isolated Lu⁰–Pt⁰ atom pair, lowest-energy state found, ratio of the interatomic potential to the unscreened nuclear repulsion | scalar-relativistic r2SCAN (remark: not checked against measurements; lacks spin-orbit coupling, which matters here) | screening function at an interatomic distance of 1.8 Å -9.3e-06 | screening function at an interatomic distance of 2 Å -0.000109
an isolated pair of neutral Si and Cr atoms, lowest electronic state found, the interaction energy over the bare nuclei's repulsion | scalar-relativistic r2SCAN (remark: not checked against measurements) | screening function at an interatomic distance of 0.45 Å 0.0891 | screening function at an interatomic distance of 0.5 Å 0.0734 | screening function at an interatomic distance of 0.6 Å 0.0521 | screening function at an interatomic distance of 0.7 Å 0.0386 | screening function at an interatomic distance of 0.8 Å 0.0281 | screening function at an interatomic distance of 0.9 Å 0.0193
isolated Ca⁰–Sn⁰ atom pair, lowest-energy state found, ratio of the interatomic potential to the unscreened nuclear repulsion | scalar-relativistic r2SCAN (remark: not checked against measurements) | screening function at an interatomic distance of 0.6 Å 0.0422 | screening function at an interatomic distance of 0.7 Å 0.0288 | screening function at an interatomic distance of 0.8 Å 0.0203 | screening function at an interatomic distance of 0.9 Å 0.0149 | screening function at an interatomic distance of 1 Å 0.0111 | screening function at an interatomic distance of 1.1 Å 0.00840
isolated He⁰–S⁰ atom pair, lowest-energy state found, ratio of the interatomic potential to the unscreened nuclear repulsion | scalar-relativistic r2SCAN (remark: not checked against measurements) | screening function at an interatomic distance of 0.6 Å 0.0831 | screening function at an interatomic distance of 0.7 Å 0.0544 | screening function at an interatomic distance of 0.8 Å 0.0353 | screening function at an interatomic distance of 0.9 Å 0.0230 | screening function at an interatomic distance of 1 Å 0.0154 | screening function at an interatomic distance of 1.1 Å 0.0109
an isolated pair of neutral Fe and Bi atoms, lowest electronic state found, the interaction energy over the bare nuclei's repulsion | scalar-relativistic r2SCAN (remark: not checked against measurements) | screening function at an interatomic distance of 0.35 Å 0.0871 | screening function at an interatomic distance of 0.4 Å 0.0681 | screening function at an interatomic distance of 0.45 Å 0.0543 | screening function at an interatomic distance of 0.5 Å 0.0437 | screening function at an interatomic distance of 0.6 Å 0.0282 | screening function at an interatomic distance of 0.7 Å 0.0185
isolated In⁰–W⁰ atom pair, lowest-energy state found, ratio of the interatomic potential to the unscreened nuclear repulsion | scalar-relativistic r2SCAN (remark: not checked against measurements; lacks spin-orbit coupling, which matters here) | screening function at an interatomic distance of 1.1 Å 0.00371 | screening function at an interatomic distance of 1.2 Å 0.00267 | screening function at an interatomic distance of 1.3 Å 0.00192 | screening function at an interatomic distance of 1.4 Å 0.00137 | screening function at an interatomic distance of 1.5 Å 0.000967 | screening function at an interatomic distance of 1.6 Å 0.000680
isolated Na⁰–Al⁰ atom pair, lowest-energy state found, ratio of the interatomic potential to the unscreened nuclear repulsion | scalar-relativistic r2SCAN (remark: not checked against measurements) | screening function at an interatomic distance of 2.4 Å -0.000257 | screening function at an interatomic distance of 2.6 Å -0.000690
isolated Fe⁰–Rh⁰ atom pair, lowest-energy state found, ratio of the interatomic potential to the unscreened nuclear repulsion | scalar-relativistic r2SCAN (remark: not checked against measurements) | screening function at an interatomic distance of 0.6 Å 0.0358 | screening function at an interatomic distance of 0.7 Å 0.0225 | screening function at an interatomic distance of 0.8 Å 0.0145 | screening function at an interatomic distance of 0.9 Å 0.00957 | screening function at an interatomic distance of 1 Å 0.00633 | screening function at an interatomic distance of 1.1 Å 0.00412
isolated Na⁰–Lu⁰ atom pair, lowest-energy state found, ratio of the interatomic potential to the unscreened nuclear repulsion | scalar-relativistic r2SCAN (remark: not checked against measurements) | screening function at an interatomic distance of 0.25 Å 0.166 | screening function at an interatomic distance of 0.3 Å 0.128 | screening function at an interatomic distance of 0.35 Å 0.0987 | screening function at an interatomic distance of 0.4 Å 0.0776 | screening function at an interatomic distance of 0.45 Å 0.0622 | screening function at an interatomic distance of 0.5 Å 0.0503
isolated Be⁰–Kr⁰ atom pair, lowest-energy state found, ratio of the interatomic potential to the unscreened nuclear repulsion | scalar-relativistic r2SCAN (remark: not checked against measurements) | screening function at an interatomic distance of 0.8 Å 0.0346 | screening function at an interatomic distance of 0.9 Å 0.0265 | screening function at an interatomic distance of 1 Å 0.0201 | screening function at an interatomic distance of 1.1 Å 0.0150 | screening function at an interatomic distance of 1.2 Å 0.0111 | screening function at an interatomic distance of 1.3 Å 0.00824
isolated N⁰–Ag⁰ atom pair, lowest-energy state found, ratio of the interatomic potential to the unscreened nuclear repulsion | scalar-relativistic r2SCAN (remark: not checked against measurements) | screening function at an interatomic distance of 1.6 Å 0.000157 | screening function at an interatomic distance of 1.8 Å -0.000384 | screening function at an interatomic distance of 2 Å -0.000562
isolated H⁰–Y⁰ atom pair, lowest-energy state found, ratio of the interatomic potential to the unscreened nuclear repulsion | scalar-relativistic r2SCAN (remark: not checked against measurements) | screening function at an interatomic distance of 0.6 Å 0.0698 | screening function at an interatomic distance of 0.7 Å 0.0492 | screening function at an interatomic distance of 0.8 Å 0.0347 | screening function at an interatomic distance of 0.9 Å 0.0243 | screening function at an interatomic distance of 1 Å 0.0166 | screening function at an interatomic distance of 1.1 Å 0.0105
isolated Ba⁰–Re⁰ atom pair, lowest-energy state found, ratio of the interatomic potential to the unscreened nuclear repulsion | scalar-relativistic r2SCAN (remark: not checked against measurements) | screening function at an interatomic distance of 0.9 Å 0.00757 | screening function at an interatomic distance of 1 Å 0.00530 | screening function at an interatomic distance of 1.1 Å 0.00370
isolated Ni⁰–Tl⁰ atom pair, lowest-energy state found, ratio of the interatomic potential to the unscreened nuclear repulsion | scalar-relativistic r2SCAN (remark: not checked against measurements; lacks spin-orbit coupling, which matters here) | screening function at an interatomic distance of 1.6 Å 0.000543 | screening function at an interatomic distance of 1.8 Å 0.000175 | screening function at an interatomic distance of 2 Å 9.03e-07 | screening function at an interatomic distance of 2.2 Å -0.000102
isolated O⁰–Ir⁰ atom pair, lowest-energy state found, ratio of the interatomic potential to the unscreened nuclear repulsion | scalar-relativistic r2SCAN (remark: not checked against measurements) | screening function at an interatomic distance of 0.5 Å 0.0515 | screening function at an interatomic distance of 0.6 Å 0.0335 | screening function at an interatomic distance of 0.7 Å 0.0214
an isolated pair of neutral H and Lu atoms, lowest electronic state found, the interaction energy over the bare nuclei's repulsion | scalar-relativistic r2SCAN (remark: not checked against measurements) | screening function at an interatomic distance of 0.3 Å 0.142 | screening function at an interatomic distance of 0.35 Å 0.113 | screening function at an interatomic distance of 0.4 Å 0.0913 | screening function at an interatomic distance of 0.45 Å 0.0744 | screening function at an interatomic distance of 0.5 Å 0.0609 | screening function at an interatomic distance of 0.6 Å 0.0410